First-principles data

With rev-vdW-DF2, we obtain for the reaction IrCp(CO)2* + H* → Ir(CO)2* + CpH* on Si-terminated IrSi(011) (axes b < a < c) (remark: this method missed its lab check; the saddle is only one stage's, and another may be higher; DFT didn't follow the whole path; an earlier saddle may be higher) an activation energy Ea (reference: reactants adsorbed separately) of 1.23 eV.